Relaxed structures from a DFT study of an adlayer of CH3 on Ir(100)

They can include metastable forms and reference structures, such as a clean host or a free molecule. Learned potentials proposed many of the starting structures, and made any amorphous part.

A slab (CH3Ir80), relaxed in rev-vdW-DF2 with the first 48 atoms held:
84
Lattice="10.9144 0 0 0 10.9144 0 0 0 25" pbc="T T F"
Ir 0 0 6
Ir 2.729 0 6
Ir 5.457 0 6
Ir 8.186 0 6
Ir 0 2.729 6
Ir 2.729 2.729 6
Ir 5.457 2.729 6
Ir 8.186 2.729 6
Ir 0 5.457 6
Ir 2.729 5.457 6
Ir 5.457 5.457 6
Ir 8.186 5.457 6
Ir 0 8.186 6
Ir 2.729 8.186 6
Ir 5.457 8.186 6
Ir 8.186 8.186 6
Ir 1.364 1.364 7.929
Ir 4.093 1.364 7.929
Ir 6.822 1.364 7.929
Ir 9.55 1.364 7.929
Ir 1.364 4.093 7.929
Ir 4.093 4.093 7.929
Ir 6.822 4.093 7.929
Ir 9.55 4.093 7.929
Ir 1.364 6.822 7.929
Ir 4.093 6.822 7.929
Ir 6.822 6.822 7.929
Ir 9.55 6.822 7.929
Ir 1.364 9.55 7.929
Ir 4.093 9.55 7.929
Ir 6.822 9.55 7.929
Ir 9.55 9.55 7.929
Ir 0 0 9.859
Ir 2.729 0 9.859
Ir 5.457 0 9.859
Ir 8.186 0 9.859
Ir 0 2.729 9.859
Ir 2.729 2.729 9.859
Ir 5.457 2.729 9.859
Ir 8.186 2.729 9.859
Ir 0 5.457 9.859
Ir 2.729 5.457 9.859
Ir 5.457 5.457 9.859
Ir 8.186 5.457 9.859
Ir 0 8.186 9.859
Ir 2.729 8.186 9.859
Ir 5.457 8.186 9.859
Ir 8.186 8.186 9.859
Ir 1.366 1.363 11.817
Ir 4.095 1.366 11.816
Ir 6.819 1.366 11.816
Ir 9.548 1.363 11.817
Ir 1.366 4.094 11.817
Ir 4.095 4.091 11.816
Ir 6.819 4.091 11.816
Ir 9.548 4.094 11.817
Ir 1.36 6.826 11.835
Ir 4.091 6.819 11.817
Ir 6.823 6.82 11.817
Ir 9.555 6.826 11.836
Ir 1.36 9.546 11.835
Ir 9.554 9.546 11.836
Ir 4.091 9.552 11.817
Ir 6.823 9.551 11.817
Ir 0 0.017 13.638
Ir 2.733 0.004 13.638
Ir 5.457 0.001 13.639
Ir 8.181 0.005 13.639
Ir 0 2.728 13.637
Ir 2.729 2.728 13.639
Ir 5.457 2.728 13.639
Ir 8.185 2.729 13.639
Ir 0 5.44 13.638
Ir 2.733 5.453 13.638
Ir 5.457 5.457 13.639
Ir 8.181 5.452 13.639
Ir 2.745 8.186 13.639
Ir 5.456 8.186 13.637
Ir 8.168 8.186 13.637
Ir 0.001 8.186 13.711
C 0 8.185 15.822
H 0.399 7.225 16.178
H 9.883 8.317 16.178
H 0.63 9.011 16.18

A slab (CH3Ir80), relaxed in rev-vdW-DF2 with the first 48 atoms held:
84
Lattice="10.9144 0 0 0 10.9144 0 0 0 25" pbc="T T F"
Ir 0 0 6
Ir 2.729 0 6
Ir 5.457 0 6
Ir 8.186 0 6
Ir 0 2.729 6
Ir 2.729 2.729 6
Ir 5.457 2.729 6
Ir 8.186 2.729 6
Ir 0 5.457 6
Ir 2.729 5.457 6
Ir 5.457 5.457 6
Ir 8.186 5.457 6
Ir 0 8.186 6
Ir 2.729 8.186 6
Ir 5.457 8.186 6
Ir 8.186 8.186 6
Ir 1.364 1.364 7.929
Ir 4.093 1.364 7.929
Ir 6.822 1.364 7.929
Ir 9.55 1.364 7.929
Ir 1.364 4.093 7.929
Ir 4.093 4.093 7.929
Ir 6.822 4.093 7.929
Ir 9.55 4.093 7.929
Ir 1.364 6.822 7.929
Ir 4.093 6.822 7.929
Ir 6.822 6.822 7.929
Ir 9.55 6.822 7.929
Ir 1.364 9.55 7.929
Ir 4.093 9.55 7.929
Ir 6.822 9.55 7.929
Ir 9.55 9.55 7.929
Ir 0 0 9.859
Ir 2.729 0 9.859
Ir 5.457 0 9.859
Ir 8.186 0 9.859
Ir 0 2.729 9.859
Ir 2.729 2.729 9.859
Ir 5.457 2.729 9.859
Ir 8.186 2.729 9.859
Ir 0 5.457 9.859
Ir 2.729 5.457 9.859
Ir 5.457 5.457 9.859
Ir 8.186 5.457 9.859
Ir 0 8.186 9.859
Ir 2.729 8.186 9.859
Ir 5.457 8.186 9.859
Ir 8.186 8.186 9.859
Ir 1.362 1.363 11.822
Ir 4.092 1.362 11.817
Ir 6.822 1.362 11.817
Ir 9.553 1.363 11.822
Ir 1.356 4.104 11.833
Ir 4.092 4.085 11.81
Ir 6.823 4.085 11.81
Ir 9.558 4.104 11.833
Ir 1.367 6.824 11.829
Ir 4.095 6.819 11.811
Ir 6.82 6.819 11.811
Ir 9.548 6.824 11.829
Ir 1.362 9.544 11.828
Ir 9.553 9.544 11.828
Ir 4.092 9.554 11.812
Ir 6.822 9.554 11.812
Ir 2.732 0 13.64
Ir 8.183 0 13.64
Ir 0 2.714 13.644
Ir 2.732 2.726 13.641
Ir 5.457 2.728 13.637
Ir 8.182 2.726 13.641
Ir 2.757 5.452 13.632
Ir 5.457 5.455 13.632
Ir 8.158 5.452 13.632
Ir 2.752 8.188 13.632
Ir 5.457 8.185 13.634
Ir 8.163 8.188 13.632
Ir 0 10.907 13.645
Ir 5.457 10.912 13.636
Ir 0 5.42 13.717
Ir 0 8.187 13.706
H -0.001 5.842 15.515
C 0 7.041 15.469
H 0.915 7.254 16.037
H 9.999 7.254 16.037

A slab (C4H12Ir80), relaxed in rev-vdW-DF2 with the first 48 atoms held:
96
Lattice="10.9144 0 0 0 10.9144 0 0 0 25" pbc="T T F"
Ir 0 0 6
Ir 2.729 0 6
Ir 5.457 0 6
Ir 8.186 0 6
Ir 0 2.729 6
Ir 2.729 2.729 6
Ir 5.457 2.729 6
Ir 8.186 2.729 6
Ir 0 5.457 6
Ir 2.729 5.457 6
Ir 5.457 5.457 6
Ir 8.186 5.457 6
Ir 0 8.186 6
Ir 2.729 8.186 6
Ir 5.457 8.186 6
Ir 8.186 8.186 6
Ir 1.364 1.364 7.929
Ir 4.093 1.364 7.929
Ir 6.822 1.364 7.929
Ir 9.55 1.364 7.929
Ir 1.364 4.093 7.929
Ir 4.093 4.093 7.929
Ir 6.822 4.093 7.929
Ir 9.55 4.093 7.929
Ir 1.364 6.822 7.929
Ir 4.093 6.822 7.929
Ir 6.822 6.822 7.929
Ir 9.55 6.822 7.929
Ir 1.364 9.55 7.929
Ir 4.093 9.55 7.929
Ir 6.822 9.55 7.929
Ir 9.55 9.55 7.929
Ir 0 0 9.859
Ir 2.729 0 9.859
Ir 5.457 0 9.859
Ir 8.186 0 9.859
Ir 0 2.729 9.859
Ir 2.729 2.729 9.859
Ir 5.457 2.729 9.859
Ir 8.186 2.729 9.859
Ir 0 5.457 9.859
Ir 2.729 5.457 9.859
Ir 5.457 5.457 9.859
Ir 8.186 5.457 9.859
Ir 0 8.186 9.859
Ir 2.729 8.186 9.859
Ir 5.457 8.186 9.859
Ir 8.186 8.186 9.859
Ir 1.365 1.364 11.805
Ir 4.096 1.367 11.824
Ir 6.817 1.369 11.826
Ir 9.55 1.365 11.805
Ir 1.369 4.098 11.826
Ir 4.091 4.093 11.84
Ir 6.821 4.091 11.84
Ir 9.547 4.096 11.824
Ir 1.367 6.819 11.824
Ir 4.093 6.824 11.84
Ir 6.824 6.821 11.84
Ir 9.546 6.817 11.826
Ir 1.364 9.549 11.805
Ir 4.098 9.545 11.826
Ir 6.819 9.547 11.824
Ir 9.549 9.55 11.805
Ir 0 0 13.635
Ir 2.72 -0.001 13.632
Ir 5.457 0 13.632
Ir 8.194 0.001 13.632
Ir 0.001 2.721 13.632
Ir 2.71 2.709 13.632
Ir 8.206 2.71 13.632
Ir 0 5.457 13.632
Ir 5.457 5.457 13.625
Ir 2.708 8.204 13.632
Ir 8.204 8.206 13.632
Ir 10.913 8.194 13.632
Ir 5.456 2.722 13.71
Ir 2.721 5.459 13.71
Ir 8.193 5.456 13.71
Ir 5.458 8.192 13.71
C 5.463 2.72 15.821
C 2.723 5.461 15.82
C 8.191 5.458 15.82
C 5.448 8.19 15.821
H 4.899 1.849 16.181
H 6.501 2.662 16.177
H 4.992 3.642 16.189
H 2.528 4.441 16.181
H 8.994 4.8 16.181
H 7.221 5.091 16.186
H 3.701 5.806 16.185
H 1.935 6.137 16.18
H 8.362 6.482 16.179
H 5.903 7.259 16.188
H 4.411 8.266 16.177
H 6.027 9.051 16.183

A slab (C4H12Ir80), relaxed in rev-vdW-DF2 with the first 48 atoms held:
96
Lattice="10.9144 0 0 0 10.9144 0 0 0 25" pbc="T T F"
Ir 0 0 6
Ir 2.729 0 6
Ir 5.457 0 6
Ir 8.186 0 6
Ir 0 2.729 6
Ir 2.729 2.729 6
Ir 5.457 2.729 6
Ir 8.186 2.729 6
Ir 0 5.457 6
Ir 2.729 5.457 6
Ir 5.457 5.457 6
Ir 8.186 5.457 6
Ir 0 8.186 6
Ir 2.729 8.186 6
Ir 5.457 8.186 6
Ir 8.186 8.186 6
Ir 1.364 1.364 7.929
Ir 4.093 1.364 7.929
Ir 6.822 1.364 7.929
Ir 9.55 1.364 7.929
Ir 1.364 4.093 7.929
Ir 4.093 4.093 7.929
Ir 6.822 4.093 7.929
Ir 9.55 4.093 7.929
Ir 1.364 6.822 7.929
Ir 4.093 6.822 7.929
Ir 6.822 6.822 7.929
Ir 9.55 6.822 7.929
Ir 1.364 9.55 7.929
Ir 4.093 9.55 7.929
Ir 6.822 9.55 7.929
Ir 9.55 9.55 7.929
Ir 0 0 9.859
Ir 2.729 0 9.859
Ir 5.457 0 9.859
Ir 8.186 0 9.859
Ir 0 2.729 9.859
Ir 2.729 2.729 9.859
Ir 5.457 2.729 9.859
Ir 8.186 2.729 9.859
Ir 0 5.457 9.859
Ir 2.729 5.457 9.859
Ir 5.457 5.457 9.859
Ir 8.186 5.457 9.859
Ir 0 8.186 9.859
Ir 2.729 8.186 9.859
Ir 5.457 8.186 9.859
Ir 8.186 8.186 9.859
Ir 1.363 1.366 11.806
Ir 4.103 1.376 11.822
Ir 6.822 1.363 11.84
Ir 9.538 1.354 11.822
Ir 1.375 4.105 11.822
Ir 4.094 4.092 11.84
Ir 6.81 4.082 11.822
Ir 9.549 4.095 11.806
Ir 1.365 6.821 11.84
Ir 4.081 6.811 11.822
Ir 6.82 6.823 11.806
Ir 9.561 6.833 11.822
Ir 1.353 9.54 11.822
Ir 9.551 9.549 11.84
Ir 4.091 9.552 11.806
Ir 6.832 9.562 11.822
Ir 0.017 0.019 13.63
Ir 2.727 0.002 13.629
Ir 2.71 2.711 13.63
Ir 8.203 2.748 13.63
Ir 10.913 2.73 13.629
Ir 10.895 5.44 13.63
Ir 5.475 5.476 13.63
Ir 8.184 5.459 13.629
Ir 2.746 8.205 13.63
Ir 5.455 8.188 13.629
Ir 8.167 8.168 13.63
Ir 5.438 10.897 13.63
Ir 8.186 0 13.71
Ir 5.458 2.728 13.71
Ir 2.729 5.457 13.71
Ir 0 8.185 13.71
C 8.176 0.009 15.818
C 5.45 2.738 15.818
C 2.72 5.466 15.818
C 10.905 8.195 15.818
H 8.457 1.01 16.177
H 6.186 2.012 16.189
H 4.448 2.464 16.177
H 5.714 3.744 16.176
H 3.437 4.722 16.189
H 1.711 5.216 16.176
H 3.007 6.465 16.177
H 0.729 7.472 16.189
H 9.904 7.917 16.177
H 0.25 9.202 16.176
H 8.898 10.184 16.189
H 7.169 10.667 16.177

A slab (C4H12Ir80), relaxed in rev-vdW-DF2 with the first 48 atoms held:
96
Lattice="10.9144 0 0 0 10.9144 0 0 0 25" pbc="T T F"
Ir 0 0 6
Ir 2.729 0 6
Ir 5.457 0 6
Ir 8.186 0 6
Ir 0 2.729 6
Ir 2.729 2.729 6
Ir 5.457 2.729 6
Ir 8.186 2.729 6
Ir 0 5.457 6
Ir 2.729 5.457 6
Ir 5.457 5.457 6
Ir 8.186 5.457 6
Ir 0 8.186 6
Ir 2.729 8.186 6
Ir 5.457 8.186 6
Ir 8.186 8.186 6
Ir 1.364 1.364 7.929
Ir 4.093 1.364 7.929
Ir 6.822 1.364 7.929
Ir 9.55 1.364 7.929
Ir 1.364 4.093 7.929
Ir 4.093 4.093 7.929
Ir 6.822 4.093 7.929
Ir 9.55 4.093 7.929
Ir 1.364 6.822 7.929
Ir 4.093 6.822 7.929
Ir 6.822 6.822 7.929
Ir 9.55 6.822 7.929
Ir 1.364 9.55 7.929
Ir 4.093 9.55 7.929
Ir 6.822 9.55 7.929
Ir 9.55 9.55 7.929
Ir 0 0 9.859
Ir 2.729 0 9.859
Ir 5.457 0 9.859
Ir 8.186 0 9.859
Ir 0 2.729 9.859
Ir 2.729 2.729 9.859
Ir 5.457 2.729 9.859
Ir 8.186 2.729 9.859
Ir 0 5.457 9.859
Ir 2.729 5.457 9.859
Ir 5.457 5.457 9.859
Ir 8.186 5.457 9.859
Ir 0 8.186 9.859
Ir 2.729 8.186 9.859
Ir 5.457 8.186 9.859
Ir 8.186 8.186 9.859
Ir 1.361 1.361 11.84
Ir 4.085 1.373 11.826
Ir 6.827 1.37 11.806
Ir 9.559 1.356 11.823
Ir 1.37 4.087 11.824
Ir 4.095 4.095 11.84
Ir 6.814 4.1 11.822
Ir 9.546 4.089 11.807
Ir 1.372 6.83 11.826
Ir 4.097 6.819 11.84
Ir 6.813 6.814 11.823
Ir 9.545 6.827 11.806
Ir 4.087 9.544 11.824
Ir 6.825 9.546 11.807
Ir 1.363 9.552 11.84
Ir 9.557 9.557 11.822
Ir 2.747 0 13.629
Ir 5.467 0.001 13.629
Ir 8.17 0 13.634
Ir 5.477 2.711 13.632
Ir 8.187 2.729 13.633
Ir 10.896 2.747 13.632
Ir 2.71 5.457 13.628
Ir 8.202 5.458 13.634
Ir 10.905 5.458 13.629
Ir 5.476 8.204 13.632
Ir 8.185 8.186 13.633
Ir 10.894 8.169 13.632
Ir 10.908 -0.001 13.709
Ir 2.728 2.729 13.71
Ir 5.463 5.457 13.709
Ir 2.73 8.186 13.71
C 10.908 0 15.819
C 2.735 2.736 15.821
C 5.463 5.458 15.819
C 2.723 8.192 15.821
H 10.695 1.017 16.178
H 2.253 1.82 16.189
H 3.774 2.771 16.178
H 2.182 3.615 16.182
H 6.236 4.764 16.18
H 4.478 5.137 16.185
H 5.683 6.473 16.178
H 3.207 7.277 16.188
H 1.684 8.225 16.178
H 3.274 9.072 16.182
H 10.131 10.227 16.179
H 0.977 10.588 16.185

A slab (C4H12Ir80), relaxed in rev-vdW-DF2 with the first 48 atoms held:
96
Lattice="10.9144 0 0 0 10.9144 0 0 0 25" pbc="T T F"
Ir 0 0 6
Ir 2.729 0 6
Ir 5.457 0 6
Ir 8.186 0 6
Ir 0 2.729 6
Ir 2.729 2.729 6
Ir 5.457 2.729 6
Ir 8.186 2.729 6
Ir 0 5.457 6
Ir 2.729 5.457 6
Ir 5.457 5.457 6
Ir 8.186 5.457 6
Ir 0 8.186 6
Ir 2.729 8.186 6
Ir 5.457 8.186 6
Ir 8.186 8.186 6
Ir 1.364 1.364 7.929
Ir 4.093 1.364 7.929
Ir 6.822 1.364 7.929
Ir 9.55 1.364 7.929
Ir 1.364 4.093 7.929
Ir 4.093 4.093 7.929
Ir 6.822 4.093 7.929
Ir 9.55 4.093 7.929
Ir 1.364 6.822 7.929
Ir 4.093 6.822 7.929
Ir 6.822 6.822 7.929
Ir 9.55 6.822 7.929
Ir 1.364 9.55 7.929
Ir 4.093 9.55 7.929
Ir 6.822 9.55 7.929
Ir 9.55 9.55 7.929
Ir 0 0 9.859
Ir 2.729 0 9.859
Ir 5.457 0 9.859
Ir 8.186 0 9.859
Ir 0 2.729 9.859
Ir 2.729 2.729 9.859
Ir 5.457 2.729 9.859
Ir 8.186 2.729 9.859
Ir 0 5.457 9.859
Ir 2.729 5.457 9.859
Ir 5.457 5.457 9.859
Ir 8.186 5.457 9.859
Ir 0 8.186 9.859
Ir 2.729 8.186 9.859
Ir 5.457 8.186 9.859
Ir 8.186 8.186 9.859
Ir 1.355 1.355 11.822
Ir 4.093 1.364 11.808
Ir 6.831 1.374 11.822
Ir 9.55 1.364 11.84
Ir 1.364 4.093 11.808
Ir 4.105 4.105 11.823
Ir 6.822 4.093 11.84
Ir 9.538 4.081 11.823
Ir 1.374 6.831 11.822
Ir 4.093 6.822 11.84
Ir 6.812 6.812 11.822
Ir 9.55 6.822 11.808
Ir 4.081 9.538 11.823
Ir 1.364 9.55 11.84
Ir 6.821 9.55 11.808
Ir 9.562 9.562 11.823
Ir 2.746 0.018 13.631
Ir 5.457 0 13.629
Ir 0.018 2.746 13.631
Ir 2.729 2.729 13.629
Ir 5.44 2.71 13.631
Ir 2.71 5.44 13.632
Ir -0.001 5.457 13.629
Ir 8.203 5.476 13.631
Ir 5.476 8.203 13.632
Ir 8.186 8.186 13.629
Ir 10.897 8.167 13.631
Ir 8.167 10.897 13.631
Ir -0.001 -0.001 13.709
Ir 8.187 2.729 13.709
Ir 5.456 5.456 13.709
Ir 2.73 8.187 13.709
C 8.206 2.749 15.818
C 5.437 5.436 15.818
C 2.749 8.207 15.818
C 10.895 10.894 15.818
H 9.884 0.224 16.175
H 0.7 0.721 16.192
H 7.464 2.029 16.192
H 9.208 2.474 16.175
H 7.962 3.759 16.174
H 5.709 4.432 16.175
H 4.428 5.684 16.175
H 6.16 6.175 16.192
H 2.005 7.489 16.192
H 3.75 7.929 16.175
H 2.507 9.218 16.174
H 0.255 9.892 16.175

A slab (C6H18Ir80), relaxed in rev-vdW-DF2 with the first 48 atoms held:
104
Lattice="10.9144 0 0 0 10.9144 0 0 0 25" pbc="T T F"
Ir 0 0 6
Ir 2.729 0 6
Ir 5.457 0 6
Ir 8.186 0 6
Ir 0 2.729 6
Ir 2.729 2.729 6
Ir 5.457 2.729 6
Ir 8.186 2.729 6
Ir 0 5.457 6
Ir 2.729 5.457 6
Ir 5.457 5.457 6
Ir 8.186 5.457 6
Ir 0 8.186 6
Ir 2.729 8.186 6
Ir 5.457 8.186 6
Ir 8.186 8.186 6
Ir 1.364 1.364 7.929
Ir 4.093 1.364 7.929
Ir 6.822 1.364 7.929
Ir 9.55 1.364 7.929
Ir 1.364 4.093 7.929
Ir 4.093 4.093 7.929
Ir 6.822 4.093 7.929
Ir 9.55 4.093 7.929
Ir 1.364 6.822 7.929
Ir 4.093 6.822 7.929
Ir 6.822 6.822 7.929
Ir 9.55 6.822 7.929
Ir 1.364 9.55 7.929
Ir 4.093 9.55 7.929
Ir 6.822 9.55 7.929
Ir 9.55 9.55 7.929
Ir 0 0 9.859
Ir 2.729 0 9.859
Ir 5.457 0 9.859
Ir 8.186 0 9.859
Ir 0 2.729 9.859
Ir 2.729 2.729 9.859
Ir 5.457 2.729 9.859
Ir 8.186 2.729 9.859
Ir 0 5.457 9.859
Ir 2.729 5.457 9.859
Ir 5.457 5.457 9.859
Ir 8.186 5.457 9.859
Ir 0 8.186 9.859
Ir 2.729 8.186 9.859
Ir 5.457 8.186 9.859
Ir 8.186 8.186 9.859
Ir 1.363 1.362 11.833
Ir 4.091 1.367 11.818
Ir 6.83 1.372 11.816
Ir 9.549 1.365 11.833
Ir 1.367 4.09 11.833
Ir 4.098 4.096 11.833
Ir 6.82 4.094 11.833
Ir 9.546 4.089 11.833
Ir 1.367 6.823 11.832
Ir 4.092 6.823 11.833
Ir 6.814 6.813 11.815
Ir 9.556 6.816 11.818
Ir 4.084 9.54 11.817
Ir 6.823 9.549 11.799
Ir 1.363 9.552 11.832
Ir 9.56 9.559 11.816
Ir 0 2.729 13.623
Ir 5.458 2.708 13.627
Ir 2.729 5.457 13.622
Ir 8.185 5.477 13.625
Ir 5.477 8.204 13.628
Ir 8.183 8.19 13.626
Ir 10.895 8.186 13.623
Ir 2.749 10.913 13.626
Ir 5.462 10.909 13.626
Ir 8.167 10.895 13.629
Ir 2.734 2.724 13.708
Ir 8.182 2.727 13.708
Ir 5.46 5.461 13.708
Ir 10.911 5.459 13.708
Ir 2.731 8.189 13.708
Ir 10.911 10.911 13.709
C 2.725 2.723 15.819
C 8.192 2.736 15.818
C 5.458 5.456 15.818
C 10.905 5.483 15.819
C 2.744 8.177 15.818
C 10.913 10.882 15.818
H 0.983 0.287 16.189
H 10.137 0.646 16.197
H 7.657 1.849 16.186
H 3.344 1.891 16.184
H 1.693 2.602 16.18
H 9.231 2.718 16.178
H 7.697 3.646 16.186
H 3.134 3.674 16.188
H 5.479 4.417 16.18
H 0.863 4.931 16.196
H 9.982 5.013 16.187
H 4.551 5.954 16.187
H 6.345 5.994 16.182
H 0.031 6.524 16.17
H 2.399 7.199 16.182
H 3.768 8.366 16.174
H 2.076 8.964 16.194
H 10.699 9.861 16.167

A slab (C6H18Ir80), relaxed in rev-vdW-DF2 with the first 48 atoms held:
104
Lattice="10.9144 0 0 0 10.9144 0 0 0 25" pbc="T T F"
Ir 0 0 6
Ir 2.729 0 6
Ir 5.457 0 6
Ir 8.186 0 6
Ir 0 2.729 6
Ir 2.729 2.729 6
Ir 5.457 2.729 6
Ir 8.186 2.729 6
Ir 0 5.457 6
Ir 2.729 5.457 6
Ir 5.457 5.457 6
Ir 8.186 5.457 6
Ir 0 8.186 6
Ir 2.729 8.186 6
Ir 5.457 8.186 6
Ir 8.186 8.186 6
Ir 1.364 1.364 7.929
Ir 4.093 1.364 7.929
Ir 6.822 1.364 7.929
Ir 9.55 1.364 7.929
Ir 1.364 4.093 7.929
Ir 4.093 4.093 7.929
Ir 6.822 4.093 7.929
Ir 9.55 4.093 7.929
Ir 1.364 6.822 7.929
Ir 4.093 6.822 7.929
Ir 6.822 6.822 7.929
Ir 9.55 6.822 7.929
Ir 1.364 9.55 7.929
Ir 4.093 9.55 7.929
Ir 6.822 9.55 7.929
Ir 9.55 9.55 7.929
Ir 0 0 9.859
Ir 2.729 0 9.859
Ir 5.457 0 9.859
Ir 8.186 0 9.859
Ir 0 2.729 9.859
Ir 2.729 2.729 9.859
Ir 5.457 2.729 9.859
Ir 8.186 2.729 9.859
Ir 0 5.457 9.859
Ir 2.729 5.457 9.859
Ir 5.457 5.457 9.859
Ir 8.186 5.457 9.859
Ir 0 8.186 9.859
Ir 2.729 8.186 9.859
Ir 5.457 8.186 9.859
Ir 8.186 8.186 9.859
Ir 1.355 1.373 11.816
Ir 4.099 1.371 11.816
Ir 6.826 1.359 11.832
Ir 9.547 1.362 11.832
Ir 1.369 4.098 11.833
Ir 4.089 4.096 11.832
Ir 6.812 4.084 11.817
Ir 9.557 4.086 11.816
Ir 1.368 6.816 11.832
Ir 4.09 6.819 11.832
Ir 6.813 6.83 11.816
Ir 9.556 6.828 11.816
Ir 1.355 9.541 11.817
Ir 4.1 9.543 11.816
Ir 6.827 9.555 11.833
Ir 9.546 9.553 11.832
Ir 0.019 0 13.624
Ir 2.727 -0.001 13.625
Ir 5.436 0 13.626
Ir 2.729 2.708 13.626
Ir 8.186 2.748 13.624
Ir 5.477 5.457 13.624
Ir 8.185 5.457 13.625
Ir 10.894 5.457 13.626
Ir 2.729 8.205 13.624
Ir 8.186 8.165 13.626
Ir 8.185 -0.001 13.708
Ir 0.001 2.729 13.708
Ir 5.457 2.727 13.708
Ir 2.728 5.457 13.708
Ir 0 8.185 13.707
Ir 5.458 8.187 13.708
C 5.471 2.744 15.818
C 10.908 2.718 15.819
C 2.701 5.447 15.816
C 0.013 8.202 15.818
C 5.451 8.176 15.819
C 8.158 10.904 15.816
H 7.127 0.138 16.169
H 8.794 0.8 16.197
H 0.117 1.685 16.175
H 4.675 2.084 16.191
H 6.447 2.391 16.18
H 9.955 3.13 16.179
H 0.825 3.332 16.192
H 5.304 3.771 16.175
H 3.077 4.481 16.184
H 1.67 5.595 16.169
H 3.337 6.258 16.197
H 5.573 7.143 16.175
H 10.131 7.542 16.191
H 0.989 7.848 16.18
H 4.498 8.589 16.179
H 6.282 8.79 16.192
H 10.762 9.228 16.175
H 8.534 9.939 16.183

A slab (C6H18Ir80), relaxed in rev-vdW-DF2 with the first 48 atoms held:
104
Lattice="10.9144 0 0 0 10.9144 0 0 0 25" pbc="T T F"
Ir 0 0 6
Ir 2.729 0 6
Ir 5.457 0 6
Ir 8.186 0 6
Ir 0 2.729 6
Ir 2.729 2.729 6
Ir 5.457 2.729 6
Ir 8.186 2.729 6
Ir 0 5.457 6
Ir 2.729 5.457 6
Ir 5.457 5.457 6
Ir 8.186 5.457 6
Ir 0 8.186 6
Ir 2.729 8.186 6
Ir 5.457 8.186 6
Ir 8.186 8.186 6
Ir 1.364 1.364 7.929
Ir 4.093 1.364 7.929
Ir 6.822 1.364 7.929
Ir 9.55 1.364 7.929
Ir 1.364 4.093 7.929
Ir 4.093 4.093 7.929
Ir 6.822 4.093 7.929
Ir 9.55 4.093 7.929
Ir 1.364 6.822 7.929
Ir 4.093 6.822 7.929
Ir 6.822 6.822 7.929
Ir 9.55 6.822 7.929
Ir 1.364 9.55 7.929
Ir 4.093 9.55 7.929
Ir 6.822 9.55 7.929
Ir 9.55 9.55 7.929
Ir 0 0 9.859
Ir 2.729 0 9.859
Ir 5.457 0 9.859
Ir 8.186 0 9.859
Ir 0 2.729 9.859
Ir 2.729 2.729 9.859
Ir 5.457 2.729 9.859
Ir 8.186 2.729 9.859
Ir 0 5.457 9.859
Ir 2.729 5.457 9.859
Ir 5.457 5.457 9.859
Ir 8.186 5.457 9.859
Ir 0 8.186 9.859
Ir 2.729 8.186 9.859
Ir 5.457 8.186 9.859
Ir 8.186 8.186 9.859
Ir 1.359 1.36 11.817
Ir 4.096 1.362 11.816
Ir 6.824 1.367 11.834
Ir 9.551 1.364 11.833
Ir 1.359 4.098 11.817
Ir 4.096 4.096 11.816
Ir 6.824 4.091 11.834
Ir 9.551 4.094 11.833
Ir 1.361 6.819 11.816
Ir 4.098 6.817 11.817
Ir 6.821 6.821 11.833
Ir 9.548 6.824 11.834
Ir 9.548 9.548 11.834
Ir 1.361 9.553 11.816
Ir 4.098 9.555 11.817
Ir 6.821 9.551 11.833
Ir 2.729 0 13.629
Ir 8.186 0 13.621
Ir 0.021 2.729 13.625
Ir 2.727 2.729 13.629
Ir 5.435 2.729 13.626
Ir 2.729 5.457 13.629
Ir 8.186 5.457 13.621
Ir 0.022 8.186 13.626
Ir 2.73 8.186 13.629
Ir 5.436 8.186 13.625
Ir 5.45 0.002 13.708
Ir 8.187 2.729 13.709
Ir 0.007 5.459 13.708
Ir 5.45 5.455 13.708
Ir 8.185 8.186 13.709
Ir 0.007 10.913 13.708
C 5.452 0.005 15.82
C 8.175 2.727 15.819
C 5.453 5.448 15.819
C 0.005 5.466 15.819
C 8.197 8.188 15.819
C 0.006 10.909 15.82
H 6.433 0.339 16.186
H 4.671 0.69 16.18
H 0.215 1.011 16.182
H 8.672 1.819 16.189
H 7.135 2.749 16.177
H 8.71 3.611 16.191
H 0.254 4.459 16.183
H 4.703 4.73 16.179
H 6.448 5.157 16.185
H 9.924 5.758 16.185
H 0.756 6.183 16.179
H 5.202 6.455 16.183
H 7.662 7.303 16.191
H 9.237 8.165 16.177
H 7.701 9.096 16.189
H 5.245 9.902 16.181
H 0.785 10.222 16.18
H 9.938 10.577 16.186
